Computed values

Q: What does GGA-PBE give for HfZr2CN2 in P3m1?
A: The formation enthalpy is -1.53 eV per atom.

Q: What does GGA-PBEsol give for Sc4SeN3 in Pm-3m?
A: The formation enthalpy is -1.57 eV per atom.

Task: estimate the r²SCAN result for orthorhombic Ta2CSi in Pmm2, no. 25.
Answer: formation enthalpy -0.20 eV per atom

Q: What does GGA-PBE give for Cu2AgSn in P-6m2?
A: The formation enthalpy is 0.25 eV per atom.

Task: estimate the PET-OMat-S (machine-learned potential) result for tetragonal TiTaAl2 intermetallic in I4/mmm, no. 139.
Answer: formation enthalpy -0.33 eV per atom

Q: What does LAK give for rhombohedral MoSiC2 in R3m, no. 160 (remark: doubtful: it includes the strain energy of another functional's geometry)?
A: The formation enthalpy is 0.27 eV per atom.

Q: What does PET-MAD-S 1.6 (machine-learned potential) give for HfAl2 in P6/mmm?
A: The formation enthalpy is -0.44 eV per atom.

Q: What does r²SCAN+SOC give for tetragonal Ti2CuAl intermetallic in I4/mmm, no. 139 (remark: doubtful: it includes the strain energy of another functional's geometry)?
A: The formation enthalpy is -0.26 eV per atom.

Q: What does GGA-PBEsol give for trigonal AlBPSb in P3m1, no. 156?
A: The formation enthalpy is -0.06 eV per atom.

Q: What does r²SCAN give for tetragonal NbRu2Ir intermetallic in P4/mmm, no. 123?
A: The formation enthalpy is -0.37 eV per atom.

Q: What does GGA-PBE give for rhombohedral ordered AlAs0.5P0.5 in R-3m, no. 166?
A: The formation enthalpy is -0.29 eV per atom.

Q: What does PET-OMAD-S (machine-learned potential) give for tetragonal Ta2RuCu intermetallic in I4/mmm, no. 139?
A: The formation enthalpy is -0.08 eV per atom.